{"compound": "4H-SiC", "space_group": "P63mc", "method": "DFT (LDA)", "hole effective mass (harmonic mean over directions) [m0]": 0.641, "experimental value": "hole mass = 1 m_e (4H, density-of-states)"}
{"compound": "In1 N3 Sc1 Y1", "space_group": "I4mm", "method": "DFT (PBE)", "hole effective mass (harmonic mean over directions) [m0]": 0.374, "polycrystalline shear modulus in the Voigt-Reuss-Hill approximation [GPa]": 100.8, "E_Hill [GPa]": 250.5, "c11 [GPa]": 322.8, "c12 [GPa]": 61.32}
{"compound": "Ba1 Cd2 P2", "space_group": "P-3m1", "system": "(0001) biaxial strain, ε = +1.6%", "method": "DFT (LDA)", "hole effective mass (harmonic mean over directions) [m0]": 0.166, "strain energy per atom [meV/atom]": 4.734, "⟨σ∥⟩ (tension positive) [GPa]": 2.003}
{"compound": "Bi1 Cu1 S3 Sr1", "space_group": "Cmcm", "method": "revPBE", "hole effective mass (harmonic mean over directions) [m0]": 2.652}
{"compound": "Ge1 Mg1 O3", "space_group": "P4mm", "method": "DFT (LDA)", "remark": "doubtful", "hole effective mass (harmonic mean over directions) [m0]": 1.147}
{"compound": "Al1 Ga1 In1 P3", "space_group": "Cm", "system": "under 1 GPa", "method": "DFT (r2SCAN)", "hole effective mass (harmonic mean over directions) [m0]": 0.293}
{"compound": "Ag3 I2 Na3 O2", "space_group": "P-4m2", "system": "(001) biaxial strain, ε = -2%", "method": "DFT (PBEsol)", "remark": "doubtful", "hole effective mass (harmonic mean over directions) [m0]": 1.268}
{"compound": "Al2 Lu1 O6 Y1", "space_group": "R32", "method": "DFT (PBE)", "hole effective mass (harmonic mean over directions) [m0]": 0.899}
{"compound": "C6 Pb1 Si5", "space_group": "P3m1", "method": "r2SCAN+D3(BJ)", "hole effective mass (harmonic mean over directions) [m0]": 0.611}
{"compound": "B5 Ga1 N5 P1", "space_group": "Amm2", "method": "PBE+D3(BJ)", "remark": "doubtful", "hole effective mass (harmonic mean over directions) [m0]": 0.426}
{"compound": "defect chalcopyrite ZnAl2Se4", "system": "uniaxial strain ε = -1% along [001]", "method": "DFT (PBE)", "hole effective mass (harmonic mean over directions) [m0]": 0.430, "strain energy per atom [meV/atom]": 0.303, "uniaxial tensile stress (negative in compression) [GPa]": -0.390}
{"compound": "Sc2Ge2Te5", "space_group": "P-3m1", "method": "rev-vdW-DF2", "hole effective mass (harmonic mean over directions) [m0]": 0.644}
{"compound": "Ag2 Cu2 O1 S1", "space_group": "Cmm2", "system": "uniaxial strain ε = -1% along [100]", "method": "DFT (PBE)", "hole effective mass (harmonic mean over directions) [m0]": 0.378, "strain energy per atom [meV/atom]": 0.144, "uniaxial tensile stress (negative in compression) [GPa]": -0.198}
{"compound": "Ag1 I3 Na2", "space_group": "P-3m1", "method": "DFT (PBEsol)", "hole effective mass (harmonic mean over directions) [m0]": 0.842, "polycrystalline shear modulus in the Voigt-Reuss-Hill approximation [GPa]": 9.74, "E_Hill [GPa]": 25.69, "c11 [GPa]": 36.12, "c12 [GPa]": 18.61}
{"compound": "Cd2 Mg1 Se4 Zn1", "space_group": "I-4", "system": "(001) biaxial strain, ε = +2.4%", "method": "GLLB-SC", "hole effective mass (harmonic mean over directions) [m0]": 0.354}
{"compound": "ordered Zr0.75Hf0.25O2", "space_group": "P4/mmm", "system": "under 4.5 GPa", "method": "DFT (r2SCAN)", "hole effective mass (harmonic mean over directions) [m0]": 0.717}
{"compound": "WO3", "space_group": "Cmcm", "system": "+3.6% uniaxial strain along [001]", "method": "DFT (PBE)", "remark": "doubtful", "hole effective mass (harmonic mean over directions) [m0]": 1.757}
{"compound": "Al4As3Sb", "space_group": "Pmm2", "method": "DFT (PBE)", "remark": "doubtful", "hole effective mass (harmonic mean over directions) [m0]": 0.371}
{"compound": "O4 Sc1 Ta1", "space_group": "P2_1", "system": "+4.5% biaxial strain in (100), no Poisson relaxation", "method": "DFT (LDA)", "hole effective mass (harmonic mean over directions) [m0]": 1.160, "strain energy per atom [meV/atom]": 62.74, "⟨σ∥⟩ (tension positive) [GPa]": 18.49}
{"compound": "HfTiSi2N4O2", "space_group": "P1", "method": "DFT (PBE)", "hole effective mass (harmonic mean over directions) [m0]": 1.387}
{"compound": "ordered KCl0.75Br0.25", "space_group": "R-3m", "system": "+3% biaxial strain in (0001), no Poisson relaxation", "method": "DFT (PBEsol)", "hole effective mass (harmonic mean over directions) [m0]": 2.353, "strain energy per atom [meV/atom]": 6.461, "⟨σ∥⟩ (tension positive) [GPa]": 1.023}
{"compound": "CsLi3S2", "space_group": "P-3m1", "method": "DFT (r2SCAN)", "hole effective mass (harmonic mean over directions) [m0]": 2.530}
{"compound": "O6 Si2 Zr1", "space_group": "C222", "system": "(100) biaxial strain, ε = -4.5%", "method": "DFT (PBEsol)", "remark": "doubtful", "hole effective mass (harmonic mean over directions) [m0]": 2.117}
{"compound": "ordered MoSe0.25Te1.75", "space_group": "P3m1", "method": "GLLB-SC", "hole effective mass (harmonic mean over directions) [m0]": 1.647}
{"compound": "Ge1 In2 O7 Si1", "space_group": "Cm", "system": "-3% biaxial strain in (001), no Poisson relaxation", "method": "DFT (PBEsol)", "hole effective mass (harmonic mean over directions) [m0]": 1.815, "strain energy per atom [meV/atom]": 21.59, "⟨σ∥⟩ (tension positive) [GPa]": -9.572}
{"compound": "Ba2 O9 Sr1 Ti3", "space_group": "Cmmm", "system": "+3% biaxial strain in (001), no Poisson relaxation", "method": "DFT (PBEsol)", "remark": "doubtful", "hole effective mass (harmonic mean over directions) [m0]": 1.190}
{"compound": "Li1 Na1 O6 Ta2", "space_group": "R3", "method": "DFT (PBE)", "hole effective mass (harmonic mean over directions) [m0]": 2.496}
{"compound": "Ge1 O6 Ti2", "space_group": "C2", "method": "DFT (PBEsol)", "remark": "doubtful", "hole effective mass (harmonic mean over directions) [m0]": 2.513}
{"compound": "Bi5 Sb1 Se9", "system": "ultrathin sheet", "method": "DFT (PBEsol)", "hole effective mass (harmonic mean over directions) [m0]": 0.732}
{"compound": "Sc4InN5", "space_group": "C2/m", "method": "DFT (PBE)", "hole effective mass (harmonic mean over directions) [m0]": 0.524}
{"compound": "ferroelectric LiNbO3", "method": "DFT (PBEsol)", "hole effective mass (harmonic mean over directions) [m0]": 1.858}
{"compound": "Ge1 Si10 Sn1", "space_group": "Cm", "system": "(100) biaxial strain, ε = -2%", "method": "DFT (r2SCAN)", "hole effective mass (harmonic mean over directions) [m0]": 0.210, "strain energy per atom [meV/atom]": 11.75, "⟨σ∥⟩ (tension positive) [GPa]": -4.519}